Calculated properties

[ωB97M-V/C-PCM//B3LYP-D4] the aqueous cleavage of the Ge-Si bond of GeH2(OH)-SiH3 (a cluster model of SiGe) by OH⁻ with N(CH3)4⁺, 3 further explicit waters, etchant at 1 mol/L, its parts already together, associative path (remark: this method missed its lab check): ΔG of the product complex vs. separated reactants (25 °C) = -7.9 kJ/mol
[B2GP-PLYP-D3(BJ)//ωB97X-D3(BJ)] gas-phase dissociative ionization e⁻ + MoO2H(iPr-amd) → MoO2(iPr-amd)⁺ + H + 2 e⁻, iPr-amd: N,N'-diisopropylacetamidinato (remark: not checked against measurements): thermochemical threshold Eth(0 K) = 9.31 eV
[HSE06 on r²SCAN geometries] amorphous In-Ga-Zn-O (In:Ga:Zn = 1:3:6), H atom (neighbours Zn at 1.61 Å (which has 3 O), Zn at 1.87 Å (4 O); nearest O at 2.69 and 2.83 Å) at an O vacancy holding one H (charge -1; as H on metal; the missing O was bonded to 2 Ga and 2 Zn; nearest metals Zn at 1.8 Å, Zn at 2.2 Å, Ga at 2.7 Å, Ga at 3.1 Å and Ga at 3.4 Å) (remark: such values missed their lab check, which had only other elements; a learned potential made the glass; it may ionize in a larger cell; metals trap two of the electrons, and in HSE06 such forms are almost never as stable as charge +1): C_Q (e²qQ/h) of ²H = 0.072 MHz, quadrupolar asymmetry = 0.11
[LDA on r²SCAN+rVV10 geometries] free-standing (001) slab of polar orthorhombic (Pca21) ZrO2 with 6 cation layers, c-axis polarization, 1×2 cell (53 Å²) containing 1 O vacancy and 2 Sm in place of Zr, the dopants in the outermost cation plane on the P− side, with 2 OH⁻ adsorbed on P+ and 2 H⁺ on P− (remark: the same calculation in r2SCAN+rVV10 missed its lab check; the doped film is only metastable with the dopants in the middle; includes a rearrangement of a face with the dopants in the middle): energy of segregation from the centre of the film (negative if favourable) = -0.501 eV per Sm
[RPBE on rescaled r²SCAN geometries] HfSi2 (hafnium disilicide) (Cmcm, no. 63), isolated 0.97 nm thick (010) slab, slab of 6 atomic planes cleaved to leave Si 2.10 Å above the underlying Hf plane on each face, conduction along [100] at 300 K (remark: not checked against measurements): ballistic conductance per width G/W at -0.2 eV relative to the Fermi level = 11.3 G₀/nm, ballistic conductance per width G/W at -0.1 eV relative to the Fermi level = 11.5 G₀/nm, ballistic conductance per width G/W at +0.1 eV relative to the Fermi level = 10.5 G₀/nm, ballistic conductance per width G/W at +0.2 eV relative to the Fermi level = 9.50 G₀/nm
[r²SCAN on HSE06 geometries] hexagonal gallium mononitride, Sc-on-Ga substitution next to a Mn-on-Ga substitution, charge +1, spin 3/2, about Cs symmetry, nucleus: Ga with 4 N at 1.93 to 1.98 Å, 3.25 Å from the atom with the most spin, mean of 2 alike (remark: the sign means little, as η is near 1): CQ(⁶⁹Ga) = 8.50 MHz
[HSE06] rutile TiO2 (P42/mnm), Co on Ti's site, charge +2, spin 3/2, about Cs symmetry, nucleus: Co with 6 O at 1.81 to 1.91 Å, part of the defect, 1.83 Å from the atom with the most spin (remark: transition-metal guests' couplings missed their lab check; a lower, rearranged state exists; the orbital term is left out, and may be large): ⁵⁹Co principal hyperfine coupling constant (smallest in magnitude) = -29.4 MHz, ⁵⁹Co principal A value (middle by magnitude) = -58.2 MHz, ⁵⁹Co principal hyperfine coupling constant of largest magnitude = -89.8 MHz, core-polarization contribution to the isotropic hyperfine coupling of ⁵⁹Co = -25.2 MHz
[PBEsol] anatase TiO2 with 1 Er for Ti and 1 Ta for Ti in 16 formula units, lowest arrangement found, stress-free, space group P1, the ideal anatase cell's axes a ≤ b (remark: not checked against measurements; the cell is polar, so this may be a frozen ferroelectric's response; includes local shifts around the defects): ionic polarisation (point-charge model, formal valences) = 2.1 μC/cm2
[r2SCAN] molybdenite (moly disulfide) (P6_3/mmc, no. 194), Cl-on-S substitution next to a C-on-S substitution, 2H structure, cell fixed at measured values, net charge 0, local symmetry C_3v: mean separation of the defect's carbon atom from 3 neighbouring molybdenum atoms = 2.017 Å, net μ_spin = 1 μ_B
[harmonic transition-state theory on RPBE//rev-vdW-DF2] RhCl(CO)2(a) + BH2(a) → Rh(CO)2(a) + BH2Cl(a) on a Rh(111) surface (remark: a ligand is bound by another atom than usual): base-10 logarithm of the per-site reverse rate constant in s⁻¹ at 300 °C and unit coverages = 8.5
[HSE06 at r²SCAN's lattice] beta-gallium sesquioxide (C2/m, no. 12), native O interstitial next to a native O interstitial, charge state 0, 3-coordinated O site, C1 but close to Cs symmetry: d(O–O), 2nd shortest at the defect, 80-site supercell with one k-point = 1.431 Å, shortest O–O bond length at the defect (80-site supercell, single k-point) = 1.428 Å
[transition-state theory with Eckart tunneling on r²SCAN-D4//ωB97X-D3(BJ)] the gas-phase insertion RhH(CO)4 + SiCl2 → Rh(SiHCl2)(CO)4 (remark: the same calculation in ωB97M-V missed its lab check on rates; may be far slower at low pressure): common logarithm of the high-pressure limiting rate coefficient in cm³ molecule⁻¹ s⁻¹ at 100 °C = -20.4, common logarithm of the high-pressure limiting rate coefficient in cm³ molecule⁻¹ s⁻¹ at 200 °C = -19.3, common logarithm of the high-pressure limiting rate coefficient in cm³ molecule⁻¹ s⁻¹ at 300 °C = -18.5, common logarithm of the high-pressure limiting rate coefficient in cm³ molecule⁻¹ s⁻¹ at 400 °C = -17.9
[PBEsol at r²SCAN's lattice] sinoite (disilicon dinitride oxide), P-on-Si substitution next to a P-on-Si substitution, charge 0, C1 symmetry, local vibrational mode: the 2nd highest of 2, mostly of atoms other than the defect's P, in a phonon gap (remark: its lab check passed, but had no case like this): harmonic frequency = 859 1/cm
[PBE0-D3(BJ)/SMD//B3LYP-D4] the aqueous cleavage of the Si-N bond of SiF3-NHBH2 (a cluster model of SiBN) by acid hydrolysis with H3O⁺, 3 further explicit waters, etchant at 1 mol/L, associative path (remark: this method missed its lab check; the change with temperature is unreliable; probably too high, as the hydronium must stay beside the bond; ωB97M-V's Si-N barriers are far below those from measured etch rates): log10 of the Eyring rate constant per bond (s⁻¹) at 80 °C and 1 M etchant = -2.9, log10 of the Eyring rate constant per bond (s⁻¹) at 160 °C and 1 M etchant = -1.7
[HSE06 on r²SCAN+rVV10 geometries] bilayer of MoSiGeN4 (N-Ge-N-Mo-N-Si-N from the bottom) on WSi2N4 in AbBcBbA CbBaBbC stacking, bottom-up stacking notation, uppercase anions, strained into a commensurate 1×1 cell (remark: not checked against measurements): theoretical E_gap = 1.26 eV
[transition-state theory on HSE06-D3(BJ)//r²SCAN+rVV10] OH-terminated α-cristobalite SiO2(101) with 4.9 OH nm⁻² as single silanols, reaction O-SiH3* + glycol → O-SiH2(OCH2CH2OH)* + H2 (co-reactant's ligand exchange; following O-H* + SiH3(NiPr2) → O-SiH3* + HNiPr2; the grafted Si is bonded to one O of the surface), 1.63 nm² supercell (remark: r2SCAN+rVV10 missed its lab check on barriers; a higher saddle may lie on the way): base-10 logarithm of the forward reaction rate (s⁻¹ per vacant site) for the gaseous reactant at 1 Torr and 100 °C = -7.3, base-10 logarithm of the forward reaction rate (s⁻¹ per vacant site) for the gaseous reactant at 1 Torr and 200 °C = -6.1, base-10 logarithm of the forward reaction rate (s⁻¹ per vacant site) for the gaseous reactant at 1 Torr and 300 °C = -5.3, base-10 logarithm of the forward reaction rate (s⁻¹ per vacant site) for the gaseous reactant at 1 Torr and 400 °C = -4.8, base-10 log of the elementary-step rate constant, in s⁻¹, from the adsorbed initial state at 100 °C = -6.0, base-10 log of the elementary-step rate constant, in s⁻¹, from the adsorbed initial state at 200 °C = -2.2
[TASK on r²SCAN geometries] InP:Mn (F-43m, N_Mn = 6.1×10²⁰ cm⁻³, 3.12% of In sites), neutral dopant array, unrelaxed cell (undoped r2SCAN+rVV10 lattice), site symmetry -43m, SOC off (remark: the same calculation in HSE06 missed its lab check): theoretical ΔEg on doping (host-like band edges) = -0.015 eV
[HSE06-D3(BJ)//r²SCAN+rVV10] adsorbate-free Si0.5Ge0.5(001)-(2×1) with its in-plane lattice constrained to that of Si (−2.0%), reaction Si2H6(g) → Si2H5* + H* (dissociative adsorption; Si2H5 goes to the Ge atom and H to the Si atom) at the two atoms of one dimer (bare Si and bare Ge), 2.36 nm² surface cell (remark: not checked against measurements; one random arrangement of the alloy): reactant adsorption energy (negative if bound) = -0.79 eV, E(product) − E(separated reactants) = -2.33 eV
[LAK on r²SCAN geometries] a-InGaO (In:Ga = 1:5), Ga atom (neighbours O at 1.94, 1.94, 1.97, 2.00 and 2.26 Å; H at 1.65 Å; nearest metal Ga at 2.89 Å; 1.65 Å from the defect) at interstitial H (charge -1; as H on metal; nearest metals Ga at 1.6 Å, Ga at 1.7 Å, Ga at 2.7 Å, Ga at 3.1 Å and Ga at 3.1 Å) (remark: such values missed their lab check; a learned potential made the glass; usually not the lowest form at this charge; the sign means little, as η is near 1): C_Q(⁷¹Ga) = 10.0 MHz, quadrupolar asymmetry = 0.87
[DD-r²SCAN] diamond-cubic germanium, substitutional S next to substitutional Al, minimum-energy configuration at every charge state: relaxation volume of the defect with charge +1, electron chemical potential at the VBM = 2.4 Å^3, relaxation volume at charge +1, Fermi level at the bottom of the conduction band = 10.2 Å^3, biaxial strain coefficient of the formation energy ((001) plane, tensile strain positive) in charge state +1, Fermi energy at the valence-band maximum = -15 meV/%, strain derivative of the defect formation energy for uniaxial stress along [110] (tensile strain positive), charge state +1, EF at the VBM, minimum over defect orientations = -13 meV/%, maximum strain derivative of the defect formation energy over orientations, uniaxial tension along [110], charge state +1, Fermi level at the VBM = -1 meV/%
[r²SCAN-D4//ωB97X-D3(BJ)] product complex for the gas-phase ligand-exchange reaction MoF5 + AlI3 → MoF4I + AlFI2, doublet spin state (remark: not checked against measurements): enthalpy relative to the separated reactants at 298 K = -187.7 kJ/mol
[r²SCAN+rVV10] Mg-doped wurtzite BeO with Mg on 41.7% of cation sites, fully relaxed, one Be28Mg20O48 SQS, uniform switching through the layered hexagonal (P6_3/mmc) structure (remark: not checked against measurements): ferroelectric switching energy barrier = 165.3 meV per formula unit, energy of the polarization-reversed state with respect to the starting state, for a fixed dopant arrangement = 2.3 meV per formula unit
[harmonic transition-state theory on RPBE//rev-vdW-DF2] reaction IrCp(CO)2* → IrCp(CO)* + CO* on Ir(211) (remark: an adsorbate's ring lies on the surface, and has nearly left its metal; it probably has a faster way to split): base-10 logarithm of the per-site reverse rate constant in s⁻¹ at 300 °C and unit coverages = 4.7
[r²SCAN on HSE06 geometries] c-boron nitride, vanadium-on-B substitution, charge 0, spin 1, about Td symmetry, nucleus: N with 3 B at 1.52 Å and 1 V at 1.83 Å, 1.83 Å from the atom with the most spin, mean of 4 alike: ¹⁴N quadrupole coupling constant e²qQ/h = -2.14 MHz, Voronoi atomic spin population ρ = 0.019 electrons
[r2SCAN] a-InGaO (In:Ga = 3:1), O atom (bonded to 2 In and 1 Ga; 2.95 Å from the defect) at an O vacancy (charge 0; the missing O was bonded to 3 In; nearest metals In at 1.6 Å, In at 1.8 Å, In at 2.3 Å, Ga at 3.6 Å and In at 3.8 Å) (remark: such values missed their lab check; a learned potential made the glass): ¹⁷O quadrupole coupling C_Q (eQV_zz/h) = 6.34 MHz, quadrupolar asymmetry = 0.45
[RPBE on r²SCAN geometries] Ta4N5 (I4/m, no. 87), Sb in solid solution, chemical potentials bounded by the elemental phases or spontaneous vacancy formation, competing compounds not considered (remark: not checked against measurements; a lower, disordered structure isn't counted; a lower resting form isn't counted; this route is in doubt): Q_int (equilibrium, Ta-rich, from the most stable site) = 5.50 eV, Q_int (equilibrium, N-rich, from the most stable site) = 6.27 eV
[PW6B95-D3(BJ)//ωB97X-D3(BJ)] the gas-phase ligand exchange InCl3 + SiH2I2 → InCl2I + SiH2ClI (remark: not checked against measurements): H(products) − H(reactants) at 298 K = -44.5 kJ/mol
[r²SCAN+rVV10] HNMe2 adsorbed on diamond(111), with one H on each top C atom, non-dissociative adsorption, θ = 1.14 nm⁻²: Bader net charge on the adsorbed molecule or its fragments = 0.00 e, vacuum level shift upon adsorption = -0.43 eV
[r2SCAN] Ca,Nb-codoped polar orthorhombic HfO2 (Pca2₁) with 6.25% Ca and 12.5% Nb on the cation sites, fully relaxed Hf26Nb4Ca2O64 supercell, one special quasi-random structure (remark: linear only in small fields): ⟨ε^S⟩, static relative permittivity = 26.4, static dielectric constant for E ∥ a (long axis), clamped cell = 21.3, static relative permittivity εr along the b axis at constant strain = 31.6, static dielectric constant along the polar c axis at fixed strain = 26.2
[BEEF-vdW + harmonic transition-state theory on rescaled rev-vdW-DF2 geometries and vibrations] F out-diffusion at Si-terminated IrSi(011), axes b < a < c, the most weakly bound atom of an adsorbed layer of 5.1 F atoms/nm² (4 per cell), with the others left on the surface, from its most stable site 2.15 to 4.3 Å deep to that up to 2.15 Å deep (remark: not checked against measurements; a whole plane shifted sideways, so it may depend on the slab's size): rate constant at 200 °C expressed as log₁₀(k/s⁻¹) = 6.0, rate constant at 300 °C expressed as log₁₀(k/s⁻¹) = 7.2, rate constant at 400 °C expressed as log₁₀(k/s⁻¹) = 8.1
[DD-RSH-CAM] zinc-blende ZnS, Ir-on-Zn substitution (remark: a charge may not be stable): lowest charge state that is stable = -2 e
[r²SCAN+rVV10] Ga2SeTe2 quintuple layer of α-In2Se3 type (Te-Ga-Te-Ga-Se from the top), reversed polarity (4-fold metal at top), cell clamped to the polar one (4-fold metal at bottom) (remark: not checked against measurements; the polar form is unstable): electrostatic potential difference (top vacuum minus bottom vacuum) = 1.355 V